In vacancy near the interface of Al2O3 on cation-terminated In0.5Ga0.5As(001), 3.3 Å into the In0.5Ga0.5As from interface 2, the lower cation-terminated (001) face of In0.5Ga0.5As against Al2O3, at a site bonded to 4 As
functional: r2SCAN
remark: one site in one model; shallow levels aren't counted; includes a wider rearrangement of the stack; the defect moves or rebonds away from this site
equilibrium defect charge state across the full band gap of In0.5Ga0.5As: -1 e